Simulation summary

formula; space group; case; method; remark; result
MoSi2-type Au2Al; I4/mmm; aluminum-site silver (AgAl), 1 of 9 replaced; MACE-MPA-0 (machine-learned potential); -; energy of substitution 0.9 eV
ZrNbSi2As2; P4mm; Hf substituting for Zr, 1 in 4; r2SCAN-L; -; electronic DOS in a window of about ±0.4 eV centered on the Fermi energy 0.280 states/eV per atom
BaSrCuAsO; Pm; -; GGA-PBEsol; -; "hole eff. mass (directional harmonic avg.) 0.313 m₀; Voigt–Reuss–Hill shear modulus 32.66 GPa; VRH Young's modulus 82.64 GPa; frequency of the highest optical mode at Γ in the computed cell 426.9 1/cm; enthalpy of mixing ΔH_mix from the P21/m end members Ba2CuAsO and Sr2CuAsO 9.435 meV/atom; ν_VRH 0.265"
orthorhombic Ag3RhPt5; Fmm2; -; r²SCAN; -; "density ρ 16.50 g/cm3; mean nearest-neighbour distance 2.758 Å; cell parameter a 4.002 Å; unit-cell parameter b 11.76 Å; unit-cell parameter c 11.99 Å; Rh–neighbour distance averaged over the 12 closest atoms 2.792 Å"
hexagonal GeSi2; P63/mmc; neutral silicon-site vacancy (VSi) (next to 4 Si), supercell of 36 atoms; HSE; doubtful: the moment doesn't fit the electron count, so bands are partly filled on this k-mesh; "M_tot per cell 1 μ_B; largest atomic spin magnetic moment 0.114 μ_B"
Cd2ZnSe3; -; (110)-oriented film, thickness ≈ 8 Å, indexed as {21-30} in the underlying hexagonal cell, Te substituted for the outermost Se; HSE12; -; computed direct band gap 2.899 eV
orthorhombic Fe2Co5Si; Pbam; neutral cobalt antisite on the silicon site (CoSi), 32-atom supercell, elemental reference states; r²SCAN; -; defect formation enthalpy ΔH_f 1.0 eV
rhombohedral InBiTe2(11-20) surface; R-3m; d_slab = 6.7 Å; v2-sregTM; doubtful; vacuum work function 4.1 eV
monoclinic Sn6S2SeTe3; C2/m; tellurium-site phosphorus (PTe) (site 2 of 2), 1 of 9 replaced; r²SCAN; doubtful: the cells may differ in a second way, such as a distortion that only some of them made, so their differences needn't come from the stated change; energy of substitution 0.5 eV
monoclinic SrTiF5; C2/c; -; PBEsol+DMFT; -; "largest paramagnetic-state d-shell local moment at long times 0.986 μ_B; largest instantaneous d-shell magnetic moment 1.214 μ_B"
CuIn3P2S2; P-4m2; -; PET-OMAD-S (machine-learned potential); -; volume per atom 23 Å^3/atom
trigonal Hf3Zr3ZnBi2; P31m; neutral bismuth antisite on the zirconium site (BiZr), supercell of 27 atoms; r²SCAN; -; electronic DOS in a window of about ±0.4 eV centered on the Fermi energy 0.619 states/eV per atom